formula, system, method, result
vapor-phase oxidative addition (OA) step PtCl₂(CO) + CH₃CH₂I → Pt(C₂H₅)Cl₂I(CO), -, ωB97X-D3(BJ), Hirshfeld charge of Pt in the first reactant 0.41 e; reacting C-I bond distance in reactant 2 2.13 angstrom; second-reactant Mayer bond order for the C–I bond that undergoes reaction 1.03; Hirshfeld stockholder charge on the C atom where the second reactant reacts -0.08 e
gas-phase oxidative addition Pt(CH3)2(cod) + H2 → PtH2(CH3)2(cod), "cod: 1,5-cyclooctadiene", ωB97X-D3(BJ), Hirshfeld charge of Pt in the first reactant 0.36 e; hydrogen-hydrogen internuclear separation in the reacting bond of the second reactant 0.76 angstrom; Mayer bond order of the reacting H–H bond in the second reactant 1.00
gas-phase oxidative addition Pt(acac)2 + Si2H6 → Pt(SiH3)2(acac)2, acac: acetylacetonate, ωB97X-D3(BJ), Hirshfeld charge of Pt in the first reactant 0.34 e; silicon-silicon internuclear separation in the reacting bond of the second reactant 2.33 angstrom; Mayer bond order of the reacting Si–Si bond in the second reactant 0.95; Hirshfeld stockholder charge on the Si atom where the second reactant reacts 0.2 e